Task: estimate the HSE06 result for the F dopant at the O site of amorphous In-Ga-O with cation ratio In:Ga = 3:1 (in place of an O atom that was bonded to four In atoms at 2.13, 2.21, 2.31 and 2.64 Å) (remark: a learned potential made the glass; not checked against measurements; one site in one model).
Answer: Fermi level, counted upwards from the conduction band minimum, at which the ion takes two electrons and parts into a neutral O vacancy and a distant ion (charge +1) 1.45 eV

Q: What does DD-PBE0 give for F on O's site in amorphous Ga2O3 (at an O site originally bonded to Ga at 1.81 Å, Ga at 1.89 Å, Ga at 1.90 Å) (remark: a learned potential made the glass; not checked against measurements; one site in one model)?
A: The Fermi level, counted upwards from the conduction band minimum, at which the ion takes two electrons and parts into a neutral O vacancy and a distant ion (charge +1) is -0.63 eV.

Q: What does HISS give for the Cl_O defect in amorphous InGaZnO4 with a low mass density of 5.53 g cm⁻³ (site-averaged value) (remark: a learned potential made the glass; not checked against measurements; the sites that gave a value needn't be typical; some of the neutral vacancies are shallow in r2SCAN, and may ionise in a larger cell)?
A: The Fermi level, counted upwards from the conduction band minimum, at which the ion takes two electrons and parts into a neutral O vacancy and a distant ion (charge +1) is 0.05 eV.

Q: What does HSE06 give for Cl on O's site in amorphous In-Ga-Zn oxide (In:Ga:Zn = 2:1:2) (at an O site originally bonded to Zn at 1.98 Å, In at 2.08 Å, In at 2.09 Å) (remark: a learned potential made the glass; not checked against measurements; one site in one model)?
A: The Fermi level, counted upwards from the conduction band minimum, at which the ion takes two electrons and parts into a neutral O vacancy and a distant ion (charge +1) is 0.34 eV.

Task: estimate the HISS result for the F dopant at the O site of amorphous In-Ga-O with cation ratio In:Ga = 2:1 (O site with d(O–Ga) = 1.84 Å and d(O–In) = 2.11, 2.20 Å in the defect-free cell) (remark: a learned potential made the glass; not checked against measurements; one site in one model).
Answer: Fermi level, counted upwards from the conduction band minimum, at which the ion takes two electrons and parts into a neutral O vacancy and a distant ion (charge +1) 0.70 eV

Q: What does DD-PBE0 give for substitutional F at the O site in amorphous In2O3 (site-averaged value) (remark: a learned potential made the glass; not checked against measurements; the sites that gave a value needn't be typical; some of the neutral vacancies are shallow in r2SCAN, and may ionise in a larger cell)?
A: The Fermi level, counted upwards from the conduction band minimum, at which the ion takes two electrons and parts into a neutral O vacancy and a distant ion (charge +1) is 0.64 eV.

Q: What does HISS give for a single F-for-O substitution in an amorphous oxide with cation composition In:Ga:Zn = 3:1:1 (in place of an O atom that was bonded to four In atoms at 2.10, 2.18, 2.23 and 2.40 Å) (remark: a learned potential made the glass; not checked against measurements; one site in one model; includes a lasting rearrangement of the glass)?
A: The Fermi level, counted upwards from the conduction band minimum, at which the ion takes two electrons and parts into a neutral O vacancy and a distant ion (charge +1) is 0.55 eV.

Q: What does HISS give for the F dopant at the O site of amorphous Ga-Zn-O with cation ratio Ga:Zn = 1:5 (in place of an O atom that was bonded to four Zn atoms at 1.96, 2.00, 2.02 and 2.03 Å) (remark: a learned potential made the glass; not checked against measurements; one site in one model)?
A: The Fermi level, counted upwards from the conduction band minimum, at which the ion takes two electrons and parts into a neutral O vacancy and a distant ion (charge +1) is -0.25 eV.

Q: What does HSE06 give for the F dopant at the O site of amorphous In-Zn-O with cation ratio In:Zn = 1:1 (host O site with Zn/In/Zn/In neighbours originally at 1.95/2.07/2.08/2.14 Å) (remark: a learned potential made the glass; not checked against measurements; one site in one model)?
A: The Fermi level, counted upwards from the conduction band minimum, at which the ion takes two electrons and parts into a neutral O vacancy and a distant ion (charge +1) is 0.61 eV.

Task: estimate the r2SCAN result for the Cl dopant at the O site of amorphous In-Ga-O with cation ratio In:Ga = 1:2 (at an O site with original Ga–O bond lengths of 1.86, 1.87 and 2.06 Å) (remark: a learned potential made the glass; not checked against measurements; one site in one model; includes a lasting rearrangement of the glass).
Answer: Fermi level, counted upwards from the conduction band minimum, at which the ion takes two electrons and parts into a neutral O vacancy and a distant ion (charge +1) 1.02 eV

Q: What does HSE06 give for the F dopant at the O site of amorphous Ga-Zn-O with cation ratio Ga:Zn = 1:2 (averaged over 3 sites with 4 Zn around the substituted O) (remark: a learned potential made the glass; not checked against measurements)?
A: The Fermi level, counted upwards from the conduction band minimum, at which the ion takes two electrons and parts into a neutral O vacancy and a distant ion (charge +1) is 0.41 eV.

Task: estimate the HSE06 (relaxed in HSE06) result for a single Cl-for-O substitution in an amorphous oxide with cation composition In:Ga:Zn = 1:4:1 (O site, original bond lengths 1.91 Å (Ga), 1.92 Å (Zn), 2.44 Å (In)) (remark: a learned potential made the glass; not checked against measurements; one site in one model).
Answer: Fermi level, counted upwards from the conduction band minimum, at which the ion takes two electrons and parts into a neutral O vacancy and a distant ion (charge +1) 0.62 eV

Task: estimate the r2SCAN result for F on O's site in amorphous Ga-Zn oxide (Ga:Zn = 2:1) (at an O site originally bonded to Ga at 1.82 Å, Ga at 1.95 Å, Zn at 1.98 Å) (remark: a learned potential made the glass; not checked against measurements; one site in one model).
Answer: Fermi level, counted upwards from the conduction band minimum, at which the ion takes two electrons and parts into a neutral O vacancy and a distant ion (charge +1) 0.42 eV

Q: What does DD-PBE0 give for the F dopant at the O site of amorphous In-Zn-O with cation ratio In:Zn = 2:1 (O site, d(O–Zn) = 1.96, 2.04 Å and d(O–In) = 2.13, 2.20 Å in the pristine structure) (remark: a learned potential made the glass; not checked against measurements; one site in one model)?
A: The Fermi level, counted upwards from the conduction band minimum, at which the ion takes two electrons and parts into a neutral O vacancy and a distant ion (charge +1) is 0.53 eV.

Q: What does HSE06 give for the F dopant at the O site of amorphous In-Ga-O with cation ratio In:Ga = 1:5 (averaged over 6 sites with 3 Ga around the substituted O) (remark: a learned potential made the glass; not checked against measurements)?
A: The Fermi level, counted upwards from the conduction band minimum, at which the ion takes two electrons and parts into a neutral O vacancy and a distant ion (charge +1) is 0.34 eV.

Q: What does DD-PBE0 give for a single F-for-O substitution in an amorphous oxide with cation composition In:Ga:Zn = 1:2:1 (site-averaged value) (remark: a learned potential made the glass; not checked against measurements; the sites that gave a value needn't be typical)?
A: The Fermi level, counted upwards from the conduction band minimum, at which the ion takes two electrons and parts into a neutral O vacancy and a distant ion (charge +1) is 0.08 eV.

Task: estimate the HISS result for F on O's site in amorphous In-Ga-Zn oxide (In:Ga:Zn = 4:1:1) (at an O site originally bonded to Ga at 1.85 Å, Ga at 1.87 Å, In at 2.13 Å) (remark: a learned potential made the glass; not checked against measurements; one site in one model).
Answer: Fermi level, counted upwards from the conduction band minimum, at which the ion takes two electrons and parts into a neutral O vacancy and a distant ion (charge +1) 0.56 eV

Q: What does HSE06 (relaxed in HSE06) give for the Cl dopant at the O site of amorphous Ga-Zn-O with cation ratio Ga:Zn = 1:1 (O site, originally CN = 3 with r(O–Ga) = 1.85, 1.89 Å and r(O–Zn) = 1.97 Å) (remark: a learned potential made the glass; not checked against measurements; one site in one model)?
A: The Fermi level, counted upwards from the conduction band minimum, at which the ion takes two electrons and parts into a neutral O vacancy and a distant ion (charge +1) is -0.08 eV.

Q: What does HISS give for a single F-for-O substitution in an amorphous oxide with cation composition In:Ga:Zn = 1:1:2 (O site, originally CN = 3 with r(O–Zn) = 1.92, 1.95 Å and r(O–In) = 2.11 Å) (remark: a learned potential made the glass; not checked against measurements; one site in one model)?
A: The Fermi level, counted upwards from the conduction band minimum, at which the ion takes two electrons and parts into a neutral O vacancy and a distant ion (charge +1) is -0.17 eV.

Task: estimate the HISS result for a single F-for-O substitution in an amorphous oxide with cation composition In:Ga:Zn = 1:3:6 (in place of an O atom that was bonded to four Zn atoms at 1.97, 1.97, 1.98 and 2.07 Å) (remark: a learned potential made the glass; not checked against measurements; one site in one model).
Answer: Fermi level, counted upwards from the conduction band minimum, at which the ion takes two electrons and parts into a neutral O vacancy and a distant ion (charge +1) 0.34 eV

Task: estimate the r2SCAN result for a single Cl-for-O substitution in an amorphous oxide with cation composition In:Ga:Zn = 1:1:4 (O site, original bond lengths 1.84 Å (Ga), 1.99 Å (Zn), 2.18 Å (In), 2.25 Å (Zn)) (remark: a learned potential made the glass; not checked against measurements; one site in one model).
Answer: Fermi level, counted upwards from the conduction band minimum, at which the ion takes two electrons and parts into a neutral O vacancy and a distant ion (charge +1) 0.33 eV